r2SCAN predicts that polar orthorhombic (Pca21) Hf0.5Zr0.5O2 with Se on 6.25% of the anion sites (stress-free, one quasi-random Hf16Zr16O60Se4 cell) (remark: not checked against measurements) has a lattice constant a of 5.323 angstrom, a b-axis lattice constant of 5.177 angstrom and a lattice constant c of 5.125 angstrom.
r2SCAN predicts that h-BN-like AlN with 8.33% Y substitution on the cation sublattice, layers constrained to be planar (clamped to the wurtzite phase's (0001) plane at 0% biaxial strain, one quasi-random Al44Y4N48 cell) (remark: not checked against measurements) has a lattice constant a of 3.170 angstrom and a lattice constant c of 4.540 angstrom.
LDA gives Al$_{0.75}$Sc$_{0.25}$N with 6.25% cation-site Hf doping compensated by 2.08% cation-site vacancies in the layered-hexagonal (h-BN-type) phase, layers held planar (clamped to the wurtzite phase's (0001) plane at 0% biaxial strain, one quasi-random Al32Sc12Hf3N48 cell) (remark: not checked against measurements) a lattice constant a of 3.258 angstrom and a lattice constant c of 4.420 angstrom.
LDA gives layered hexagonal phase of GaN containing zinc at 12.5% and tin at 12.5% of the cation sites, constrained to stay flat (stress-free, one quasi-random Ga36Zn6Sn6N48 cell) (remark: not checked against measurements) a lattice constant a of 3.326 angstrom and a lattice constant c of 4.747 angstrom.
r2SCAN gives h-BN-like ZnS with 4.17% Cd substitution on the cation sublattice, layers constrained to be planar (stress-free, one quasi-random Zn46Cd2S48 cell) (remark: not checked against measurements) a lattice constant a of 3.952 angstrom and a lattice constant c of 5.965 angstrom.
r2SCAN+rVV10 predicts that a rock-salt CaO supercell with 4 of its 16 Ca atoms replaced by Be (one quasi-random cell, stress-free, space group P1, pseudocubic axes a ≤ b ≤ c) (remark: not checked against measurements) has an a of 4.673 angstrom, a b-axis length of 4.719 angstrom, a lattice parameter c of 4.750 angstrom, a V$_{f}$.u. of 26.08 Å³ and a maximum lattice angle deviation from 90° of 4.5 degrees.
LDA predicts that La/Sc co-doped BaTiO$_{3}$ perovskite (4 La replacing Ba and 4 Sc replacing Ti per 8 f.u.) (one quasi-random cell, stress-free, space group Cc, pseudocubic axes a ≤ b ≤ c) (remark: not checked against measurements) has an a of 3.961 angstrom, a b-axis length of 3.961 angstrom, a lattice parameter c of 3.988 angstrom, a V$_{f}$.u. of 62.57 Å³, an average cation–anion–cation bond angle between linked octahedra of 162.5 degrees and a maximum lattice angle deviation from 90° of 0.4 degrees.
r2SCAN predicts that ZrO$_{2}$ (polar orthorhombic, No. 29) doped with Sr and W on 6.25% and 6.25% of the cation sites respectively (stress-free, one quasi-random Zr28Sr2W2O64 cell) (remark: not checked against measurements) has a lattice constant a of 5.308 angstrom, a b-axis lattice constant of 5.103 angstrom and a lattice constant c of 5.129 angstrom.
PBEsol gives layered hexagonal (held flat) BeO with Mg on 4.17% of the cation sites (stress-free, one quasi-random Be46Mg2O48 cell) (remark: not checked against measurements) a lattice constant a of 2.730 angstrom and a lattice constant c of 4.926 angstrom.
LDA predicts that layered hexagonal Al$_{0.67}$Sc$_{0.33}$N (layers constrained to be planar) co-doped with 2.08% Si on the cation sublattice and 2.08% C on the anion sublattice (stress-free, one quasi-random Al31Sc16SiCN47 cell) (remark: not checked against measurements) has a lattice constant a of 3.402 angstrom and a lattice constant c of 4.245 angstrom.
LDA predicts that layered hexagonal phase of AlN containing zinc at 16.7% and hafnium at 16.7% of the cation sites, constrained to stay flat (clamped to the wurtzite phase's (0001) plane at 0% biaxial strain, one quasi-random Al32Zn8Hf8N48 cell) (remark: not checked against measurements) has a lattice constant a of 3.193 angstrom and a lattice constant c of 4.553 angstrom.
r2SCAN+rVV10 gives zinc-blende-type Al$_{0.75}$Sc$_{0.25}$N alloyed with Mg and Zr at cation fractions of 4.17% and 4.17%, respectively (stress-free, one quasi-random Al32Sc12Zr2Mg2N48 cell) (remark: not checked against measurements) a lattice constant a of 4.529 angstrom.